First-principles data

Task: estimate the PBE result for a neutral Li interstitial in α-quartz SiO2 [P3121] (27-atom cell).
Answer: maximum host-atom displacement Δr_max 0.160 Å

Q: What does PBE give for a neutral C interstitial in rock-salt LaSe [Fm-3m] (32-atom cell)?
A: The maximum host-atom displacement Δr_max is 0.354 Å.

Task: estimate the PBEsol result for a neutral O interstitial in rutile SnO2 [P42/mnm] (24-atom cell).
Answer: maximum host-atom displacement Δr_max 0.726 Å

Task: estimate the rev-vdW-DF2 result for a neutral Te interstitial in MoSeTe [P-3m1] (24-atom cell).
Answer: maximum host-atom displacement Δr_max 2.522 Å

Task: estimate the r²SCAN result for a neutral Li interstitial in AgSbTe2 [R-3m] (28-atom cell).
Answer: maximum host-atom displacement Δr_max 0.232 Å

Task: estimate the PBEsol result for the neutral hydrogen self-interstitial (H_{i}) in szomolnokite (H2FeSO5) (supercell of 36 atoms) (remark: not the ground state).
Answer: maximum host-atom displacement Δr_max 0.371 Å

Q: What does r²SCAN give for neutral hydrogen in an interstitial position (H_{i}) in TiW2B6 [R-3m, No. 166] (supercell of 36 atoms)?
A: The maximum host-atom displacement Δr_max is 0.074 Å.

Q: What does PBE give for neutral copper in an interstitial position (Cu_{i}) in zinc silicon nitride [R3m, No. 160] (supercell of 28 atoms)?
A: The maximum host-atom displacement Δr_max is 0.225 Å.

Task: estimate the PBE result for neutral copper in an interstitial position (Cu_{i}) in marcasite-type iron diselenide [Pnnm, No. 58] (supercell of 24 atoms) (remark: doubtful).
Answer: maximum host-atom displacement Δr_max 0.174 Å

Task: estimate the PBEsol result for the neutral gallium self-interstitial (Ga_{i}) in gallium(III) arsenide [I-4m2, No. 119] (-3% biaxial strain in the (001) plane, 32-atom supercell).
Answer: maximum host-atom displacement Δr_max 0.191 Å

Q: What does r²SCAN give for a neutral vacant oxygen site (VO) in magnesium orthosilicate [Fd-3m, No. 227] (supercell of 28 atoms)?
A: The maximum host-atom displacement Δr_max is 0.088 Å.

Q: What does PBE give for the neutral nitrogen self-interstitial (N_{i}) in GeSi5N8 [Pm, No. 6] (supercell of 28 atoms)?
A: The maximum host-atom displacement Δr_max is 0.843 Å.

Task: estimate the PBE result for neutral oxygen in an interstitial position (O_{i}) in Cs4TiGeCl12 [R-3m, No. 166] (supercell of 36 atoms).
Answer: maximum host-atom displacement Δr_max 1.112 Å

Q: What does PBE give for the neutral zinc self-interstitial (Zn_{i}) in zinc silicate [I-42d, No. 122] (supercell of 28 atoms)?
A: The maximum host-atom displacement Δr_max is 1.642 Å.

Q: What does r²SCAN give for a neutral O vacancy (4-fold site) in Hf2ZrTiO8 [I-42m] (24-atom cell)?
A: The maximum host-atom displacement Δr_max is 0.221 Å.

Q: What does PBE+D3(BJ) give for the neutral sulfur self-interstitial (S_{i}) in Ga2SeS [R3m, No. 160] (supercell of 52 atoms)?
A: The maximum host-atom displacement Δr_max is 1.019 Å.